Computed values

Task: estimate the DFT (r2SCAN) result for Ba₂InO₄ (I4/mmm).
Answer: shear modulus 43 GPa and Young's modulus 112 GPa